Calculated properties

[r²SCAN+D3(BJ)] ordered MoS0.25Se1.25Te0.5 (P3m1), neutral Te vacancy (site 2 of 2), calculated in a cell of 36 atoms: average outward breathing displacement of the defect's nearest neighbours = -0.013 Å, greatest distance moved by any host atom = 0.029 Å
[r²SCAN] YFeIn5 (P4/mmm), neutral Y-on-Fe antisite, 28-atom cell: average outward breathing displacement of the defect's nearest neighbours = 0.220 Å, greatest distance moved by any host atom = 0.222 Å